crystal & symmetry & case & functional & remark & result \\
\hline
ordered Ta$_{0.5}$Nb$_{0.5}$As$_{0.5}$Sb$_{0.5}$ & No. 8 & - & WC & doubtful: it includes the strain energy of another functional's geometry & E$_{form}$ -0.33 eV atom⁻¹ \\
chalcopyrite CdSnP2 & I-42d & - & SevenNet-0 (machine-learned potential) & - & volume per atom 26.3 Å3/atom \\
TiAlCu$_{3}$ & No. 160 & R3m order with 57% unlike pairs & GGA-PBEsol & - & net magnetization 0.05 μ_B/atom \\
C$_{3}$H$_{6}$MoN$_{2}$O$_{6}$ & No. 11 & at 3 GPa & r2SCAN+rVV10 & - & longest H bond length in the first coordination shell 1.075 angstrom; volumetric change -9.953 % \\